Simulation summary

MACE-MPA-0+D3(BJ) (machine-learned potential) predicts that LaLuO3 (space group P-3m1) has a heat of formation of -3.70 eV/atom.